{"compound": "N_O with added H near the a-HfO₂/a-InGaZn₄O₇ interface", "system": "in the amorphous InGaZn₄O₇, 2.7 Å away from interface 1", "method": "r²SCAN", "remark": "one site in one model; the glass itself may hold the carrier; the passivant doesn't stay bonded at the defect; includes a wider rearrangement of the stack; an unsure charge correction; its depth differs with its charge; the same calculation in HSE06 missed its lab check", "+6/+5 CTL referenced to the VBM of amorphous InGaZn₄O₇ [eV]": 0.39, "+5/0 CTL referenced to the VBM of amorphous InGaZn₄O₇ [eV]": 1.03}